Within r2SCAN ΔSCF on r2SCAN+rVV10 geometries, an O atom (bonded to C and Hf, and to Hf of the surface; one of 2 alike) of intact adsorbed Hf(OiPr)4 on hydroxylated monoclinic HfO2(-111), with 2.3 terminal OH and 2.3 bridging OH per nm² (coverage 0.57 per nm²) (remark: not checked against measurements) is found to have a core-level O 1s binding-energy shift (relative to O bonded to C and Hf in gaseous Hf(OiPr)4) of -0.16 eV, an initial-state part of the O 1s shift (relative to O bonded to C and Hf in gaseous Hf(OiPr)4) of 0.97 eV and a final-state (screening) part of the O 1s shift (relative to O bonded to C and Hf in gaseous Hf(OiPr)4) of -1.13 eV. Within LAK ΔSCF on r2SCAN geometries, an O atom (neighbours In at 2.08 Å (which has 5 O), Zn at 2.11 Å (4 O), In at 2.20 Å (5 O), In at 2.36 Å (6 O); 2.85 Å from the defect) at an O vacancy (charge 0; the missing O was bonded to 2 In and 1 Zn; nearest metals Zn at 1.7 Å, In at 2.1 Å, In at 2.5 Å, Zn at 2.7 Å and In at 3.0 Å) in amorphous In-Zn-O with In:Zn = 5:1 (remark: not checked against measurements; a learned potential made the glass; it may ionize in a larger cell) is found to have an O 1s chemical shift in binding energy, referenced to the average of all O sites in the defect-free film of 0.25 eV. An O atom (neighbours Ga at 1.81 Å (which has 4 O), Zn at 1.95 Å (4 O), Zn at 1.95 Å (4 O)) in amorphous In-Ga-Zn oxide (In:Ga:Zn = 1:1:4) (defect-free, quenched sample 5) was studied in HSE06 ΔSCF on r2SCAN geometries (remark: not checked against measurements; a learned potential made the glass), where its O 1s chemical shift in binding energy, referenced to the average of all O sites in the defect-free film equals -0.37 eV. An O atom (bonded to 1 Al at 1.82 Å and 2 Zr at 2.08 to 2.13 Å; 2.5 Å from the defect's centre; at the interface) at an O vacancy (charge 0; 1.8 Å into the amorphous ZrO2 from the interface) in a stack of amorphous ZrO2 on amorphous Al2O3 was studied in r2SCAN ΔSCF on HSE06 geometries (remark: atoms' shifts narrowly missed their lab check; one small model of the interface), where its O 1s CLS vs. mean BE inside defect-free a-ZrO2 equals 0.28 eV. Within r2SCAN ΔSCF on HSE06 geometries, an O atom (bonded to 1 Ga at 1.99 Å, 2 Zn at 2.03 to 2.04 Å and 1 Sn at 2.17 Å; bonded to the added Sn; 2.4 Å into the amorphous InGaZnO4 from the interface) at Sn on Ga's site with added H (charge +2; 2.0 Å into the amorphous InGaZnO4 from the interface) in a stack of amorphous InGaZnO4 with an amorphous Al2O3 overlayer (remark: atoms' shifts narrowly missed their lab check; one small model of the interface; includes a wider rearrangement of the stack) is found to have a ΔE_B(O 1s) relative to the same atom in the defect-free system of 0.75 eV. Within HSE06 ΔSCF on r2SCAN geometries, an O atom (neighbours In at 2.09 Å (which has 5 O), In at 2.18 Å (5 O), In at 2.25 Å (5 O), In at 2.35 Å (5 O); 2.8 Å from the defect) at interstitial H (charge -1; as H on metal; nearest metals In at 1.9 Å, In at 2.2 Å, Ga at 2.9 Å, Zn at 2.9 Å and In at 3.1 Å) in amorphous In-Ga-Zn oxide (In:Ga:Zn = 10:1:1) (remark: not checked against measurements; a learned potential made the glass; usually not the lowest form at this charge; without the cell's charged background, about 0.2 eV higher per unit of positive charge) is found to have an O 1s chemical shift in binding energy, referenced to the average of all O sites in the defect-free film of 0.09 eV. Within HSE06 ΔSCF, an O atom (bonded to 2 Si at 1.65 Å with an angle of 143°; 1.7 Å from the defect's centre; at the interface) at a Si dangling bond (backed by two Si and one O) (charge 0; spin moment 1 μB; 0.6 Å into the Si from the interface) in a stack of HfSiO4 on Si(001) (remark: atoms' shifts narrowly missed their lab check; one small model of the interface; the mean of any spin-split line) is found to have an O 1s CLS vs. mean BE inside defect-free a-HfSiO4 of -0.45 eV. Within LAK ΔSCF on r2SCAN geometries, an O atom (of a hydroxyl; neighbours In at 2.18 Å (which has 6 O), In at 2.19 Å (6 O); H at 0.967 Å; 0.97 Å from the defect) at an O vacancy holding two H (charge +2; as one H on metal and a hydroxyl; the missing O was bonded to 1 Ga and 2 Zn; nearest metals Ga at 1.9 Å, Zn at 2.0 Å, Zn at 2.5 Å, Ga at 3.3 Å and Zn at 3.4 Å) in amorphous In-Ga-Zn-O (In:Ga:Zn = 1:1:2) (remark: a learned potential made the glass; without the cell's charged background, about 0.2 eV higher per unit of positive charge) is found to have an O 1s chemical shift in binding energy, referenced to the average of all O sites in the defect-free film of 1.30 eV. An O atom (neighbours Ga at 1.85 Å (which has 5 O), Ga at 1.86 Å (3 O), Ga at 1.88 Å (5 O); 2.91 Å from the defect) at interstitial H (charge -1; as H on metal; nearest metals Ga at 1.5 Å, Ga at 2.2 Å, Ga at 2.6 Å, Ga at 3.2 Å and Ga at 3.3 Å) in amorphous In-Ga oxide (In:Ga = 1:5) was studied in r2SCAN ΔSCF (remark: not checked against measurements; a learned potential made the glass; usually not the lowest form at this charge; without the cell's charged background, about 0.2 eV higher per unit of positive charge), where its O 1s chemical shift in binding energy, referenced to the average of all O sites in the defect-free film equals 0.08 eV. An O atom (bonded to 1 O at 1.43 Å and 1 Si at 1.65 Å with an angle of 107°; bonded to the added O; 1.2 Å into the amorphous SiO2 from the interface) at interstitial O (charge 0; 1.6 Å into the amorphous SiO2 from the interface) in a stack of amorphous InGaZnO4 with an amorphous SiO2 overlayer was studied in r2SCAN ΔSCF on HSE06 geometries (remark: atoms' shifts narrowly missed their lab check; one small model of the interface; a final state kept from drawing electrons into an empty level), where its ΔE_B(O 1s) relative to the same atom in the defect-free system equals 1.29 eV. Within r2SCAN ΔSCF, an O atom (of a hydroxyl; neighbours Zn at 2.05 Å (which has 4 O), Zn at 2.13 Å (4 O), Zn at 2.47 Å (5 O); H at 0.965 Å; 0.97 Å from the defect) at interstitial H (charge -1; as a hydroxyl; nearest metals Zn at 2.4 Å, Zn at 2.6 Å, Zn at 2.7 Å, Zn at 2.7 Å and Zn at 2.7 Å) in amorphous Ga-Zn-O with Ga:Zn = 1:5 (remark: a learned potential made the glass; metals trap two of the electrons, and in HSE06 such forms are almost never as stable as charge +1; includes a lasting rearrangement of the glass; without the cell's charged background, about 0.2 eV higher per unit of positive charge) is found to have an O 1s chemical shift in binding energy, referenced to the average of all O sites in the defect-free film of 0.75 eV. An O atom (neighbours Ga at 1.76 Å (which has 4 O), Ga at 1.90 Å (4 O), Ga at 2.05 Å (6 O); 3.6 Å from the defect) at an O vacancy with one H 2.3 Å away (charge -1; as H on metal; the missing O was bonded to 3 Ga; the metals nearest to the vacant site are Ga at 1.0 Å, Ga at 1.7 Å, Ga at 3.0 Å, Ga at 3.5 Å and Ga at 3.6 Å) in amorphous Ga2O3 was studied in HSE06 ΔSCF on r2SCAN geometries (remark: not checked against measurements; a learned potential made the glass; metals trap two of the electrons; includes a lasting rearrangement of the glass; without the cell's charged background, about 0.2 eV higher per unit of positive charge), where its O 1s chemical shift in binding energy, referenced to the average of all O sites in the defect-free film equals -0.75 eV.